Calculated properties

When the CO⁺ + Rh(C2H4) + 2e⁻ fragmentation channel of gas-phase Rh(C2H4)(CO) under electron impact is calculated with r²SCAN-D4//ωB97X-D3(BJ) (remark: not checked against measurements), the minimum energy thermochemically required for the reaction at 0 K is 15.96 eV.

We ran PBE0-D3(BJ)//ωB97X-D3(BJ) on the electron-induced fragmentation of a free Rh(OH) molecule into a singly charged rhodium cation, neutral OH and 2 outgoing electrons (remark: not checked against measurements; an atom's spin-orbit lowering may be too small) and found that its minimum energy thermochemically required for the reaction at 0 K is 10.44 eV.

When the dissociative attachment process e + CH2ClBr → Br + CH2Cl⁻ in the gas phase is calculated with r²SCAN-D4//ωB97X-D3(BJ) (remark: not checked against measurements), the minimum energy thermochemically required for the reaction at 0 K is 2.13 eV.

We ran B2GP-PLYP-D3(BJ)//ωB97X-D3(BJ) on the gas-phase dissociative ionization e⁻ + HfMe(OMe) → HfMe + OCH3⁺ (rearranged) + 2 e⁻ (remark: not checked against measurements) and found that its minimum energy thermochemically required for the reaction at 0 K is 12.46 eV.